Computed values

Compound & Symmetry & Case & Functional & Lowest ω$_{opt}$(Γ) (< 0 if imaginary) [cm⁻¹] \\
\hline
Ga$_3$In$_2$P$_3$As$_2$ & R3m, No. 160 & (11$\bar{2}$0) in-plane biaxial strain of +1% & MACE-MPA-0+D3(BJ) (machine-learned potential) & 38.38 \\